Calculated properties

A surface Mg atom (bonded to 5 O, and to C of the adsorbate; level with the adsorbate-free surface's top heavy atom) beside intact adsorbed hexafluoroacetylacetone (enol) on bare MgO (100) substrate (surface concentration Γ = 0.71 nm⁻²) was studied in PBEsol ΔSCF on r2SCAN+rVV10 geometries (remark: its lab check passed, but had no case like this; at best metastable, as a reacted form is lower; a bond of the surface opens), where its Mg 2p3/2 BE shift from the substrate signal equals 0.51 eV.